## clean (110) facet of W, dichlorobis(cyclopentadienyl)hafnium adsorbed on a full inhibitor layer of butanethiol (bound by BuSH → C4H9* + S* + ½ H2; 2.7 per nm²), cell footprint 1.48 nm²
r2SCAN+rVV10 results
minimum interatomic distance between H of the adsorbed molecule and S of the inhibitor layer: 2.85 Å
height of the precursor's Hf relative to the undisturbed layer's topmost non-H atom: 1.9 Å
Bader charge of the adsorbate: 0.00 e